First-principles data

r2SCAN+D3(BJ)-ATM predicts that ordered Sr0.5Ca0.5In2O4 [F-43m] has a lowest ω$_{opt}$(Γ) (< 0 if imaginary) of 94.69 cm⁻¹, an average high-frequency dielectric constant of 3.746, a long-wavelength index of refraction (isotropic average) of 1.936 and a birefringence (n$_{e}$ − n$_{o}$) of 0.000.
DFT (PBEsol) predicts that SrTiO$_{3}$ [#148] has a lowest ω$_{opt}$(Γ) (< 0 if imaginary) of 134.0 cm⁻¹, an average high-frequency dielectric constant of 4.681, a long-wavelength index of refraction (isotropic average) of 2.164 and a birefringence (n$_{e}$ − n$_{o}$) of -0.214. Measurements on SrTiO3 (Pm-3m) find an electronic permittivity of 6.1 (refractive index squared) and a refractive index of 2.49 (average index, visible). Measurements on SrTiO3 (phase not stated) find a size of the birefringence of 0.001 (single crystal, 99% 18O-substituted, ferroelectric, approximate low-temperature maximum, zero field, rotating analyzer).
r2SCAN meta-GGA gives Co$_{5}$IrNi$_{3}$ [#157] a lowest ω$_{opt}$(Γ) (< 0 if imaginary) of 106.2 cm⁻¹.
r2SCAN meta-GGA gives Ga$_{5}$B$_{3}$As$_{8}$ [#160] a lowest ω$_{opt}$(Γ) (< 0 if imaginary) of 37.96 cm⁻¹, an average κ$_{L}$ at 300 K of 25.11 W/m-K, a basal-plane (⊥ c) lattice thermal conductivity at T = 300 K of 27.49 W/m-K, a κ$_{L}$,c(300 K) of 20.35 W/m-K and a mean phonon thermal conductivity κ$_{ph}$ at 300 K, excluding phonon-isotope scattering of 25.74 W/m-K.